Computed values

Crystal; Space group; Theory; Result
Pb2HgNpO8; Cmmm, no. 65; r2SCAN; "6s orbital population per Pb atom (occupied states) 1.0; Pb 6s-band center vs. VBM (occupied states) -7.34 eV; 6p orbital population per Pb atom (occupied states) 0.8; Pb 6p-band center vs. VBM (occupied states) -3.73 eV; 5d orbital population per Hg atom (occupied states) 9.9; Hg 5d-band center vs. VBM (occupied states) -4.99 eV"
Tl5USe5; C2/m, no. 12; r2SCAN+rVV10; "4p orbital population per Se atom (occupied states) 4.4; Se 4p-band center vs. VBM (occupied states) -1.92 eV"
Ba2CuZnCr2F14; C2/c, no. 15; r2SCAN+U; "5p orbital population per Ba atom (occupied states) 6.0; Ba 5p-band center vs. VBM (occupied states) -10.28 eV; 3d orbital population per Cu atom (occupied states) 9.1; Cu 3d-band center vs. VBM (occupied states) -3.40 eV; 3d orbital population per Zn atom (occupied states) 10; Zn 3d-band center vs. VBM (occupied states) -4.49 eV"
ZrFe3Co3Ga6; P-1, no. 2; r2SCAN; "4s orbital population per Ga atom (occupied states) 1.2; centroid of the occupied Ga 4s PDOS (E_F = 0) -6.93 eV; 4p orbital population per Ga atom (occupied states) 2.4; centroid of the occupied Ga 4p PDOS (E_F = 0) -3.84 eV"
PdPt3Au; C2/m, no. 12; r2SCAN; "4d orbital population per Pd atom (occupied states) 9.3; centroid of the occupied Pd 4d PDOS (E_F = 0) -2.67 eV; 5d orbital population per Pt atom (occupied states) 9.0; centroid of the occupied Pt 5d PDOS (E_F = 0) -3.07 eV; 5d orbital population per Au atom (occupied states) 9.7; centroid of the occupied Au 5d PDOS (E_F = 0) -4.30 eV"
ordered Ge0.5Si0.5; P-6m2, no. 187; r2SCAN; "4s orbital population per Ge atom (occupied states) 1.3; Ge 4s-band center vs. VBM (occupied states) -9.61 eV; 4p orbital population per Ge atom (occupied states) 2.8; Ge 4p-band center vs. VBM (occupied states) -3.92 eV; 3p orbital population per Si atom (occupied states) 2.7; Si 3p-band center vs. VBM (occupied states) -4.06 eV"
GaNpSn2Br8; P2/m, no. 10; r2SCAN+U; "5s orbital population per Sn atom (occupied states) 2.0; Sn 5s-band center vs. VBM (occupied states) -5.61 eV; 5p orbital population per Sn atom (occupied states) 1.4; 4p orbital population per Br atom (occupied states) 5.3; Br 4p-band center vs. VBM (occupied states) -2.76 eV"
Cs2Sn3Se7; C2/c, no. 15; r2SCAN+rVV10; "5p orbital population per Cs atom (occupied states) 6.0; Cs 5p-band center vs. VBM (occupied states) -7.94 eV; 5s orbital population per Sn atom (occupied states) 1.2; Sn 5s-band center vs. VBM (occupied states) -7.41 eV; 5p orbital population per Sn atom (occupied states) 2.1; 4p orbital population per Se atom (occupied states) 4.6"
Tl3BiS3; P21/m, no. 11; r2SCAN+rVV10; "6s orbital population per Tl atom (occupied states) 1.8; Tl 6s-band center vs. VBM (occupied states) -4.69 eV; 6p orbital population per Tl atom (occupied states) 1.1; 6s orbital population per Bi atom (occupied states) 2.0; Bi 6s-band center vs. VBM (occupied states) -9.96 eV; 6p orbital population per Bi atom (occupied states) 2.1"
V2Co12P7; P-6, no. 174; r2SCAN; "3d orbital population per V atom (occupied states) 4.0; centroid of the occupied V 3d PDOS (E_F = 0) -1.61 eV; 3d orbital population per Co atom (occupied states) 7.9; centroid of the occupied Co 3d PDOS (E_F = 0) -2.45 eV; 3p orbital population per P atom (occupied states) 3.8; centroid of the occupied P 3p PDOS (E_F = 0) -5.75 eV"
FrAmTe4; P4/nbm, no. 125; r2SCAN+rVV10; "6d orbital population per Am atom (occupied states) 2.0; 5f orbital population per Am atom (occupied states) 6.6; centroid of the occupied Am 5f PDOS (E_F = 0) -0.54 eV; 5s orbital population per Te atom (occupied states) 1.8; centroid of the occupied Te 5s PDOS (E_F = 0) -10.77 eV; 5p orbital population per Te atom (occupied states) 4.3"
BaCu3InS4; Ama2; r2SCAN; "5p orbital population per In atom (occupied states) 1.6; 3p orbital population per S atom (occupied states) 5.0; S 3p-band center vs. VBM (occupied states) -3.70 eV"
ScRh3In2; Cmmm, no. 65; r2SCAN; "5p orbital population per In atom (occupied states) 2.1; centroid of the occupied In 5p PDOS (E_F = 0) -3.70 eV"
LiAgS4O14; P-1; r2SCAN; "4d orbital population per Ag atom (occupied states) 9.2; Ag 4d-band center vs. VBM (occupied states) -3.36 eV; 3p orbital population per S atom (occupied states) 1.3; S 3p-band center vs. VBM (occupied states) -6.07 eV; 2p orbital population per O atom (occupied states) 4.8; O 2p-band center vs. VBM (occupied states) -2.72 eV"
La2Ru12Si7; P-6; r2SCAN; "3p orbital population per Si atom (occupied states) 2.6; centroid of the occupied Si 3p PDOS (E_F = 0) -3.83 eV"
Sr4GaBi; C2/c, no. 15; r2SCAN; "6p orbital population per Bi atom (occupied states) 4.9; centroid of the occupied Bi 6p PDOS (E_F = 0) -2.26 eV"
Bi2CuS4; Pnma; r2SCAN+rVV10; "6s orbital population per Bi atom (occupied states) 1.9; centroid of the occupied Bi 6s PDOS (E_F = 0) -10.16 eV; 6p orbital population per Bi atom (occupied states) 2.2; 3d orbital population per Cu atom (occupied states) 9.6; centroid of the occupied Cu 3d PDOS (E_F = 0) -2.11 eV; 3p orbital population per S atom (occupied states) 4.7"
ZnPdF5; C2/c, no. 15; r2SCAN; "3d orbital population per Zn atom (occupied states) 9.9; Zn 3d-band center vs. VBM (occupied states) -4.43 eV; 4d orbital population per Pd atom (occupied states) 7.9; Pd 4d-band center vs. VBM (occupied states) -2.84 eV; 2p orbital population per F atom (occupied states) 5.6; F 2p-band center vs. VBM (occupied states) -3.98 eV"
CsNaU2O7; P4/mmm, no. 123; r2SCAN; "5p orbital population per Cs atom (occupied states) 5.9; Cs 5p-band center vs. VBM (occupied states) -6.99 eV; 6d orbital population per U atom (occupied states) 1.7; U 6d-band center vs. VBM (occupied states) -3.46 eV; 5f orbital population per U atom (occupied states) 2.5; U 5f-band center vs. VBM (occupied states) -2.15 eV"
CoTiTeO6; P-31c; r2SCAN+U; "3d orbital population per Co atom (occupied states) 7.1; Co 3d-band center vs. VBM (occupied states) -2.23 eV; 3d orbital population per Ti atom (occupied states) 1.8; Ti 3d-band center vs. VBM (occupied states) -3.34 eV; 5s orbital population per Te atom (occupied states) 0.7; Te 5s-band center vs. VBM (occupied states) -9.51 eV"
La2Pd2AsP; P-6m2; r2SCAN; "5d orbital population per La atom (occupied states) 1.9; centroid of the occupied La 5d PDOS (E_F = 0) -3.28 eV; 4f orbital population per La atom (occupied states) 0.2; centroid of the occupied La 4f PDOS (E_F = 0) -2.36 eV; 4d orbital population per Pd atom (occupied states) 9.3; centroid of the occupied Pd 4d PDOS (E_F = 0) -3.73 eV"
Co2ZnIn5; P42/m, no. 84; r2SCAN; "5p orbital population per In atom (occupied states) 2.1; centroid of the occupied In 5p PDOS (E_F = 0) -3.65 eV"
C4H14I6N2Pb; P21/c; r2SCAN+rVV10; "2p orbital population per N atom (occupied states) 3.7; N 2p-band center vs. VBM (occupied states) -8.65 eV; 1s orbital population per H atom (occupied states) 0.6; H 1s-band center vs. VBM (occupied states) -6.79 eV; 6s orbital population per Pb atom (occupied states) 2.0; Pb 6s-band center vs. VBM (occupied states) -6.99 eV"
Cu6Al; R-3, no. 148; r2SCAN; "3d orbital population per Cu atom (occupied states) 9.8; centroid of the occupied Cu 3d PDOS (E_F = 0) -3.15 eV; 3p orbital population per Al atom (occupied states) 2.8; centroid of the occupied Al 3p PDOS (E_F = 0) -4.34 eV"
Ti5TaRh2; I4/mmm; r2SCAN; "3d orbital population per Ti atom (occupied states) 2.9; centroid of the occupied Ti 3d PDOS (E_F = 0) -1.61 eV; 5d orbital population per Ta atom (occupied states) 4.3; centroid of the occupied Ta 5d PDOS (E_F = 0) -1.58 eV; 4d orbital population per Rh atom (occupied states) 8.3; centroid of the occupied Rh 4d PDOS (E_F = 0) -3.16 eV"
CaSnGe; Cmcm, no. 63; r2SCAN; "5s orbital population per Sn atom (occupied states) 1.6; centroid of the occupied Sn 5s PDOS (E_F = 0) -6.95 eV; 5p orbital population per Sn atom (occupied states) 2.7; centroid of the occupied Sn 5p PDOS (E_F = 0) -2.75 eV; 4s orbital population per Ge atom (occupied states) 1.6; centroid of the occupied Ge 4s PDOS (E_F = 0) -8.45 eV"
CaCoRuAs2; I-4m2, no. 119; r2SCAN; "4p orbital population per As atom (occupied states) 3.8; centroid of the occupied As 4p PDOS (E_F = 0) -4.47 eV"
Sr2AlTiS5; Cmc21; r2SCAN; "3p orbital population per Al atom (occupied states) 1.6; 3d orbital population per Ti atom (occupied states) 2.6; Ti 3d-band center vs. VBM (occupied states) -2.48 eV; 3p orbital population per S atom (occupied states) 5.0; S 3p-band center vs. VBM (occupied states) -3.47 eV"
NH4Sb(PO4)F·H2O; P-1, no. 2; r2SCAN+rVV10; "2p orbital population per N atom (occupied states) 4.2; N 2p-band center vs. VBM (occupied states) -7.68 eV; 1s orbital population per H atom (occupied states) 0.4; H 1s-band center vs. VBM (occupied states) -7.80 eV; 5s orbital population per Sb atom (occupied states) 1.6; Sb 5s-band center vs. VBM (occupied states) -5.93 eV"
CaAgPaS4; Imma; r2SCAN+rVV10; "4d orbital population per Ag atom (occupied states) 9.9; Ag 4d-band center vs. VBM (occupied states) -2.37 eV; 6d orbital population per Pa atom (occupied states) 2.7; 5f orbital population per Pa atom (occupied states) 1.7; Pa 5f-band center vs. VBM (occupied states) -1.08 eV; 3p orbital population per S atom (occupied states) 4.7"
C13H9ClO2; P-1, no. 2; r2SCAN+rVV10; "2p orbital population per C atom (occupied states) 2.8; C 2p-band center vs. VBM (occupied states) -4.33 eV; 1s orbital population per H atom (occupied states) 0.7; H 1s-band center vs. VBM (occupied states) -5.30 eV; 2p orbital population per O atom (occupied states) 4.5; O 2p-band center vs. VBM (occupied states) -3.85 eV"
PdSbAs; P213, no. 198; r2SCAN; "4d orbital population per Pd atom (occupied states) 9.1; centroid of the occupied Pd 4d PDOS (E_F = 0) -3.90 eV; 5s orbital population per Sb atom (occupied states) 1.7; centroid of the occupied Sb 5s PDOS (E_F = 0) -9.24 eV; 5p orbital population per Sb atom (occupied states) 3.1; centroid of the occupied Sb 5p PDOS (E_F = 0) -3.26 eV"